First-principles data

1. In4SSe3Te2 (R3m): HSE06+D3(BJ) volume per atom 25.3 Å³ per atom
2. Ba2Lu2O5 (P4/mmm): PBEsol+D3(BJ) volume per atom 16.6 Å³ per atom
3. CaZnO2 (Cmcm): DFT-PBEsol volume per atom 12.2 Å³ per atom
4. Sc2AlF9 (P-3m1), -2.4% (0001) biaxial strain: DFT (LDA) volume per atom 13.9 Å³ per atom
5. SrHfAu2Ga2 (P-6m2): DFT-r2SCAN volume per atom 21.4 Å³ per atom
6. Rb5TlC2O6F2 (Pm): DFT-r2SCAN volume per atom 18.6 Å³ per atom
7. Rb2NaLiS2 (P-4m2): DFT-r2SCAN volume per atom 25.9 Å³ per atom
8. Li2MgZnH6 (R3), at 12 GPa: r2SCANh volume per atom 7.3 Å³ per atom
9. CaMg2Te3 (C2/m): DFT (LDA) volume per atom 26.7 Å³ per atom
10. CdZnSi2SbP3 (P1), at 8 GPa: DFT-r2SCAN volume per atom 20.2 Å³ per atom
11. MgY3S (Pm-3m): DFT-r2SCAN volume per atom 28.7 Å³ per atom
12. ScZrW4 (F-43m): mBEEF volume per atom 17.9 Å³ per atom